| formula | space group | system | theory | remark | result |
|---|---|---|---|---|---|
| an O vacancy near the interface of amorphous HfO2 on amorphous In3GaZn2O8 | - | 5.5 Å into the amorphous In3GaZn2O8 from interface 2, at a site bonded to 1 Ga + 1 In + 1 Zn | TASK | one site in one model; shallow levels aren't counted; a nearby site is lower; a lower state of another sort isn't counted; a lower structure may be missing | stable charge state q at EF = EV (amorphous In3GaZn2O8) 2 e; thermodynamically stable charge state for EF at the a-In3GaZn2O8 CBM 0.00 e |
| an O vacancy near the interface of amorphous Al2O3 on amorphous InGaZn4O7 | - | 2.6 Å into the amorphous InGaZn4O7 from interface 2, total charge 0, reaction: the O vacancy + H2 → 2 H on its cations | RPBE + transition-state theory with a kT/h prefactor | one path at one site in one model; not checked against measurements | log10 of the backward rate constant in s⁻¹, including ZPE correction, at 125 °C -0.1; log10 of the backward rate constant in s⁻¹, including ZPE correction, at 400 °C 5.4 |
| Hf0.5Zr0.5O2 (polar orthorhombic, Pca2_1) co-doped with Gd on 6.25% and Ge on 3.12% of cation sites, with charge-compensating vacancies on 1.56% of the O sublattice | - | zero external stress, single Zr15Hf14Gd2GeO63 SQS cell, concerted ferroelectric switching via tetragonal geometry | r2SCAN+rVV10 | 4f levels left out | VTS per cation 33.88 Å3; theoretical electronic band gap (at the transition state) 4.1 eV |
| (101) face of alpha-cristobalite SiO2 carrying 4.9 hydroxyls per square nanometre as single silanols | - | N atom (in C6H18N3O3Sn; bonded to 2 C and Sn; accepting an H bond from O; one of 3 alike) of the adsorbed product of the step O-Sn(NMe2)3* + O3 → O-Sn(NMe2)2(NMeCH2-OOOH)* (earlier: Sn(NMe2)4 binds at O-H and loses NMe2 as HNMe2), surface coverage 0.61 nm⁻² | r2SCAN ΔSCF on r2SCAN+rVV10 geometries | its lab check passed, but had no case like this; the product may have lower forms | N 1s binding energy (referenced to the vacuum level of the adsorbate-free surface, calibrated to one measured line) 404.54 eV |
| YOBr⁻(g) → YO(g) + Br⁻(g) | - | - | ωB97M-V//ωB97X-D3(BJ) | not checked against measurements | 0 K dissociation energy 2.21 eV |
| theta-Al2O3 | C2/m | vacancy of O next to a vacancy of O, in its lowest form at each charge | HSE | its two charges lie on unlike sites or axes; not checked against measurements | defect level E(+2/0) − Ev, hydrostatic strain with ΔV/V₀ = -1.5% 3.369 eV; defect level E(+2/0) − Ev, hydrostatic strain with ΔV/V₀ = +1.5% 3.474 eV; thermodynamic transition level ε(+2/0) relative to the valence band maximum under -2% biaxial strain in the (001) plane 3.363 eV; thermodynamic transition level ε(+2/0) relative to the valence band maximum under +2% biaxial strain in the (001) plane 3.518 eV; ε(+2/0) − E_VBM under [100] uniaxial stress at -1% strain 3.431 eV; ε(+2/0) − E_VBM under [100] uniaxial stress at +1% strain 3.414 eV |
| surface reaction Si3H8* + Br* → SiH3SiH2SiH2* + HBr* on the Si-terminated (112) surface of tetragonal MoSi2 | - | - | r2SCAN+rVV10//rev-vdW-DF2 | not checked against measurements | ΔrE for separately adsorbed species 0.65 eV |
| an isolated pair of neutral As and I atoms | - | lowest electronic state found | scalar-relativistic r2SCAN | - | energy of the HOMO with the atoms 2.2 Å apart -5.26 eV; energy of the HOMO with the atoms 2.4 Å apart -5.62 eV |
| otherwise clean silicon (001) surface with (2×1) terraces separated by rebonded SB steps | - | reaction H* + H* → H2(g) (recombinative desorption) at the two atoms of the upper terrace's last dimer (Si-H and Si-H), lateral cell area of 4.73 nm² | RPBE//r2SCAN+rVV10 | not checked against measurements; other bonds change too; the steps were kept buckled, though a level form with spins is lower in some methods | ΔE to the non-interacting products (reaction energy) 1.62 eV; ΔE_des of the gaseous product -0.01 eV |
| amorphous In-Ga-Zn-O (In:Ga:Zn = 1:1:4) | - | O atom (bonded to 2 Ga and 1 Zn at 1.84 to 1.96 Å), no defects, quench #1 | HSE06 on r2SCAN geometries | such values missed their lab check; a learned potential made the glass | NQCC C_Q for ¹⁷O 5.67 MHz |
| RhCl2···SiH3Cl product complex formed by gas-phase abstraction from RhCl3 by SiH3 | - | doublet state | ωB97M-V//ωB97X-D3(BJ) | not checked against measurements; a ground state's spin is unsure | ΔH_298 with respect to the isolated reactants -327.3 kJ mol⁻¹ |
| Si-adsorbed δ-Ni2Si(100) (Ni termination, axis order b < a < c) | - | lateral cell area: 1.05 nm² | rev-vdW-DF2 | - | work function at a coverage of 9.6 per nm² 4.79 eV; average Bader charge per adsorbate at a coverage of 9.6 nm⁻² 0.23 e; work function at a coverage of 11.5 per nm² 4.77 eV; average Bader charge per adsorbate at a coverage of 11.5 nm⁻² 0.19 e; work function at a coverage of 13.4 per nm² 4.92 eV; average Bader charge per adsorbate at a coverage of 13.4 nm⁻² 0.17 e |
| InGaZnO4 in a low-density amorphous state at 4.75 g/cm³ | - | Ga atom (bonded to 4 O at 1.81 to 1.88 Å), no defects, quench #5 | HSE06 on r2SCAN geometries | such values missed their lab check; a learned potential made the glass | ⁷¹Ga C_Q 17.5 MHz |
| scission of surface-bound Al(CH3)F2 into surface-bound AlF2 and CH3 on the Al/Ni termination of NiAl(110) | - | - | r2SCAN+rVV10//rev-vdW-DF2 | this method puts whole depositions too far uphill | ΔrE for separately adsorbed species 0.54 eV |
| reaction of adsorbed MoO2Cl2 with adsorbed H to give adsorbed MoO2Cl and adsorbed HCl on Mo(110) pre-covered with 5.3 H atoms per nm² | - | lateral cell area: 1.12 nm² | rev-vdW-DF2 | this method missed its lab check on clean surfaces' barriers; only an estimate, as no saddle converged; the clean surface's value is doubtful | difference in gas-referenced transition-state energy between the covered and clean surfaces (covered − clean) 0.40 eV |
| BN | F-43m | vacancy of B next to a vacancy of N, in its lowest form at each charge | r²SCAN | not checked against measurements | trap level Et − Ev (0/1-) 1.58 eV; shift per unit pressure of the (0/-1) defect level measured from the valence band edge, ET − EV -30 meV/GPa; pressure dependence of the (0/-1) level depth below EC, d(EC − ET)/dP 33 meV/GPa |